First-principles data

AM05 predicts that Mn2Ni4Zn3 (space group C2/m, #12) (remark: doubtful: it includes the strain energy of another functional's geometry) has an enthalpy of formation of -0.1 eV atom⁻¹.
AM05 predicts that a Cr_Ag center in 3R-silver aluminate (doped with 14.3% chromium) has a net magnetic moment of the simulation cell (spin only) of 5 μB and a maximum local spin moment of 4.083 μB.